Crystal, Space group, System, Method, Remark, Result
amorphous TiO2 surface bearing 4.1 OH groups per nm², -, "reaction O-H* + HfCpCl3 → O-HfCl3* + CpH (HfCpCl3 = trichloro(cyclopentadienyl)hafnium), 1.46 nm² of surface per supercell", ωB97M-V//r2SCAN+rVV10, r2SCAN+rVV10 missed its lab check on barriers; one patch of a glass that a learned potential made, Ea from the adsorbed state 1.50 eV; apparent activation energy relative to the separated reactants -0.44 eV
gaseous InH3(C2H4), -, name: (ethylene)trihydridoindium, ωB97M-V//ωB97X-D3(BJ), -, C(2p) character of the attached electron's orbital at the anion's equilibrium geometry 78 %; In(5p) character of the attached electron's orbital at the anion's equilibrium geometry 8 %; H(1s) character of the attached electron's orbital at the anion's equilibrium geometry 7 %; RMS radius of the excess-electron orbital in the relaxed anion 2.0 Å
amorphous InGaZnO4 bearing 6.9 OH groups per square nanometer, -, "surface Zn atom (bonded to 4 O; 2.5 Å below the adsorbate-free surface's top heavy atom) beside intact adsorbed InCl3, θ = 0.86 nm⁻²", r2SCAN on r2SCAN+rVV10 geometries, "one small patch, and a learned potential made the glass; the surface is metastable, as it has a lower form; partly dissociated, with a bond stretched by over 18%; a bond of the surface opens", Q_Bader of Zn (ground state) 1.31 e; atoms-in-molecules (AIM) charge on Zn with the core vacancy present and its charge counted 1.90 e
clean Cu(111) surface, -, "reaction pyridine → C5H4N* + H* (by C-H scission), in-plane cell area 0.88 nm², pressure of the gas 10 Pa", transition-state theory on rev-vdW-DF2//r2SCAN+rVV10, this method missed its lab check on sticking probabilities; assumes that the H is carried off, "log10 of net reaction events per site per second at 150 °C, disregarding competing reactions -3.3; log10 of net reaction events per site per second at 250 °C, disregarding competing reactions -2.6; log10 of net reaction events per site per second at 350 °C, disregarding competing reactions -2.1; log10 of net reaction events per site per second at 450 °C, disregarding competing reactions -1.7"
alpha-quartz silicon(IV) oxide, P3_221, "Ir_i center, minimum-energy configuration at every charge state", DFT-HSE06, the supercell may bias an open shell's anisotropy; not checked against measurements, "formation energy change ΔE_form at the VBM for defect charge +2 and a -1.5% hydrostatic change in cell volume 28 meV; formation energy change ΔE_form at the VBM for defect charge +2 and a +1.5% hydrostatic change in cell volume -14 meV; formation energy at -2% (001) biaxial strain relative to the unstrained crystal, charge state +2, Fermi level at the valence band maximum 112 meV; formation energy at +2% (001) biaxial strain relative to the unstrained crystal, charge state +2, Fermi level at the valence band maximum -38 meV; change in defect formation energy at -1% strain under uniaxial stress along [100] for charge state +2, most favorable orientation, Fermi level at the VBM 9 meV; change in defect formation energy at +1% strain under uniaxial stress along [100] for charge state +2, most favorable orientation, Fermi level at the VBM -24 meV"
amorphous Si3N4 with 4.3 NH2 and 4.3 NH per nm², -, "SiH3Cl adsorbed, 1.16 nm² cell, gas at 10 Pa", transition-state theory on optB88-vdW//r2SCAN+rVV10, not checked against measurements; one patch of a glass that a learned potential made; the slab has a lower form, "log10 of the equilibrium fractional coverage of the molecular (non-dissociated) precursor state at 250 °C, ignoring its reactions -5.3"
Mg-doped BaTiO3 perovskite (1 Mg replacing Ba per 8 f.u.), -, "P4mm symmetry, under stress-free conditions", HSE06 on r2SCAN+rVV10 geometries, not checked against measurements, computed E_gap 3.32 eV
monoclinic HfO2, P21/c, "Fe on Hf's site, net spin 5 μB at charge -1 and 4 μB at charge -2", r2SCAN + one-dimensional multiphonon theory with HSE06 coupling, "depends on where the coupling is taken; such values missed their lab check badly, and real capture can be far faster", "σn (direct multiphonon, 300 K, q = -1) 1.3e-21 cm²"